Computed values

Q: What does CCSD(T)//ωB97X-D3(BJ) give for the gas-phase dissociative electron attachment e⁻ + Ga(O)Me → GaO + CH3⁻ (remark: not checked against measurements)?
A: The thermodynamic threshold energy at 0 K is 2.92 eV.

Task: estimate the r2SCAN-D4//ωB97X-D3(BJ) result for the gas-phase dissociative ionization e⁻ + MoO2Cl2(NMe3) → MoO2Cl(NMe3)⁺ + Cl + 2 e⁻ (remark: not checked against measurements).
Answer: thermodynamic threshold energy at 0 K 10.34 eV

Q: What does ωB97M-V//ωB97X-D3(BJ) give for the gas-phase ion-pair formation e⁻ + SnMe3(SMe) → SnMe2(SMe)⁺ + CH3⁻ + e⁻ (remark: not checked against measurements)?
A: The thermodynamic threshold energy at 0 K is 9.17 eV.

Task: estimate the CCSD(T)//ωB97X-D3(BJ) result for the gas-phase dissociative electron attachment e⁻ + AlCl2(OMe) → AlCl2 + OCH3⁻ (remark: not checked against measurements).
Answer: thermodynamic threshold energy at 0 K 3.39 eV

Task: estimate the CCSD(T)//ωB97X-D3(BJ) result for the gas-phase dissociative electron attachment e⁻ + BMe(NMe3) → B(NMe3) + CH3⁻ (remark: not checked against measurements).
Answer: thermodynamic threshold energy at 0 K 3.48 eV

Task: estimate the ωB97M-V//ωB97X-D3(BJ) result for the gas-phase dissociative electron attachment e⁻ + In(CH2SiMe3)Cl2 → InCl2 + CH2SiMe3⁻ (remark: not checked against measurements).
Answer: thermodynamic threshold energy at 0 K 1.93 eV

Q: What does B2GP-PLYP-D3(BJ)//ωB97X-D3(BJ) give for the gas-phase dissociative ionization e⁻ + InH(OtBu) → InH⁺ + OtBu + 2 e⁻ (remark: not checked against measurements)?
A: The thermodynamic threshold energy at 0 K is 9.95 eV.

Task: estimate the CCSD(T)//ωB97X-D3(BJ) result for the gas-phase dissociative ionization e⁻ + Ge2H6 → GeH3⁺ + GeH3 + 2 e⁻ (remark: not checked against measurements).
Answer: thermodynamic threshold energy at 0 K 10.95 eV

Task: estimate the r2SCAN-D4//ωB97X-D3(BJ) result for the gas-phase dissociative ionization e⁻ + BMe3(NCMe) → BMe2(NCMe)⁺ + CH3 + 2 e⁻ (NCMe: acetonitrile) (remark: not checked against measurements).
Answer: thermodynamic threshold energy at 0 K 8.14 eV

Task: estimate the r2SCAN-D4//ωB97X-D3(BJ) result for the gas-phase EI fragmentation pathway Rh(SiH₃)(CO)₄ + e⁻ → [Rh(CO)₄]⁺ + SiH₃ + 2e⁻ (remark: not checked against measurements).
Answer: thermodynamic threshold energy at 0 K 9.52 eV

Task: estimate the ωB97M-V//ωB97X-D3(BJ) result for the gas-phase dissociative ionization e⁻ + MgHEt → MgEt + H⁺ + 2 e⁻ (remark: not checked against measurements).
Answer: thermodynamic threshold energy at 0 K 16.46 eV

Task: estimate the r2SCAN-D4//ωB97X-D3(BJ) result for the gas-phase ion-pair formation e⁻ + ReH2 → ReH⁺ + H⁻ + e⁻ (remark: not checked against measurements; a ground state's spin is unsure).
Answer: thermodynamic threshold energy at 0 K 9.37 eV

Task: estimate the PBE0-D3(BJ)//ωB97X-D3(BJ) result for the appearance of Br⁺ from gaseous SiF₂Br₂ under electron impact (co-products: SiF₂Br + 2 e⁻) (remark: not checked against measurements).
Answer: thermodynamic threshold energy at 0 K 15.75 eV

Task: estimate the r2SCAN-D4//ωB97X-D3(BJ) result for the gas-phase dissociative electron attachment e⁻ + HfCl(NMe2) → HfCl⁻ + NMe2 (remark: not checked against measurements; the spin-orbit correction may lower a closed shell slightly too much).
Answer: thermodynamic threshold energy at 0 K 3.47 eV

Q: What does r2SCAN-D4//ωB97X-D3(BJ) give for the gas-phase dissociative electron attachment e⁻ + Ni(CO)3(py) → Ni(CO)2(py)⁻ + CO (py: pyridine) (remark: not checked against measurements)?
A: The thermodynamic threshold energy at 0 K is 0.36 eV.

Task: estimate the PBE0-D3(BJ)//ωB97X-D3(BJ) result for the gas-phase ion-pair formation e⁻ + Ru(C6H6)(chd) → Ru(C6H6)⁻ + chd⁺ + e⁻ (chd: 1,3-cyclohexadiene) (remark: not checked against measurements).
Answer: thermodynamic threshold energy at 0 K 10.87 eV

Q: What does r2SCAN-D4//ωB97X-D3(BJ) give for electron-attachment-induced O₂CH loss from gas-phase Mo(O₂CH)₂ giving Mo(O₂CH)⁻ (remark: not checked against measurements; a ground state's spin is unsure)?
A: The thermodynamic threshold energy at 0 K is 4.06 eV.

Task: estimate the ωB97M-V//ωB97X-D3(BJ) result for the gas-phase dissociative electron attachment e⁻ + SnMe3(CH2Ph) → SnMe2(CH2Ph)⁻ + CH3 (remark: not checked against measurements).
Answer: thermodynamic threshold energy at 0 K 1.12 eV

Q: What does B2GP-PLYP-D3(BJ)//ωB97X-D3(BJ) give for the gas-phase dissociative electron attachment e⁻ + ZnMe(NCO) → Zn(NCO)⁻ + CH3 (remark: not checked against measurements)?
A: The thermodynamic threshold energy at 0 K is 1.04 eV.

Q: What does r2SCAN-D4//ωB97X-D3(BJ) give for ion-pair production in the gas phase (e + BHF → BF⁺ + H⁻ + e) (remark: not checked against measurements)?
A: The thermodynamic threshold energy at 0 K is 12.38 eV.

Q: What does CCSD(T)//ωB97X-D3(BJ) give for the gas-phase dissociative ionization e⁻ + Hdmap → (CH3)2NCH2C(CH3)OH⁺ (rearranged) + H + 2 e⁻ (parent molecule: 1-dimethylamino-2-propanol)?
A: The thermodynamic threshold energy at 0 K is 8.77 eV.

Q: What does B2GP-PLYP-D3(BJ)//ωB97X-D3(BJ) give for the gas-phase dissociative electron attachment e⁻ + HfCl3I → HfCl3⁻ + I (remark: not checked against measurements)?
A: The thermodynamic threshold energy at 0 K is 2.50 eV.

Task: estimate the PBE0-D3(BJ)//ωB97X-D3(BJ) result for the gas-phase dissociative ionization e⁻ + Fe(CO)3(NCMe) → Fe(CO)2(NCMe)⁺ + CO + 2 e⁻ (NCMe: acetonitrile) (remark: not checked against measurements).
Answer: thermodynamic threshold energy at 0 K 7.37 eV

Q: What does PBE0-D3(BJ)//ωB97X-D3(BJ) give for the process e⁻ + GeH₂(OH) → GeH₂ + OH⁻ (dissociative attachment, gas phase) (remark: not checked against measurements)?
A: The thermodynamic threshold energy at 0 K is 1.59 eV.